Calculated properties

compound	system	theory	remark	result
PH3 adsorbed on α-quartz SiO2(0001) with 9.7 geminal silanols per nm²	coverage 0.70 per nm², intact	RPA+rSE@PBEsol//r²SCAN+rVV10	not checked against measurements	binding energy to the surface (negative if bound) -0.22 eV
MoCl5 on AlN(0001) terminated by a 3:1 mix of NH2 and NH3 on the top Al atoms	coverage 1.00 per nm², intact	r²SCAN+rVV10	not checked against measurements; the gap nearly closes, so it's sensitive to the cell and method; the slab has an unscreened polarization field; at best metastable, as a reacted form is lower in r2SCAN+rVV10	binding energy to the surface (negative if bound) -0.70 eV
Si(nPr)(OMe)3 adsorbed on bare Mo(110)	coverage 0.65 per nm², intact	vdW-DF2	the same calculation in r2SCAN+rVV10 missed its lab check; at best metastable, as a reacted form is lower in r2SCAN+rVV10	binding energy to the surface (negative if bound) -1.03 eV
WOCl4 on amorphous Al2O3 with 7.2 OH/nm²	coverage 0.90 per nm², intact	ωB97M-V//r²SCAN+rVV10	not checked against measurements; one small patch, and a learned potential made the glass; the surface is metastable, as it has a lower form; a bond of the surface opens	binding energy to the surface (negative if bound) -1.82 eV
acetic acid adsorbed on Si(111), with one H on each top Si atom	coverage 0.87 per nm², intact	RPBE-D3//r²SCAN+rVV10	not checked against measurements; at best metastable, as a reacted form is lower in r2SCAN+rVV10	binding energy to the surface (negative if bound) -0.20 eV
H2O adsorbed on fluorinated MgO(111), with 13.1 bridging F per nm²	coverage 1.09 per nm², intact	RPBE-D3//r²SCAN+rVV10	not checked against measurements	binding energy to the surface (negative if bound) -0.12 eV
ZrCl4 adsorbed on bare TiN(100)	coverage 0.86 per nm², intact	r²SCAN+rVV10	this method missed its lab check	binding energy to the surface (negative if bound) -3.86 eV
AlH2Cl adsorbed on Cu(111)	-	r²SCAN+rVV10//rev-vdW-DF2	the same calculation in rev-vdW-DF2 missed its lab check	ΔE_ads (negative for stable adsorption) -2.11 eV; formation energy relative to Al(s), HCl(g) and H2(g) -2.21 eV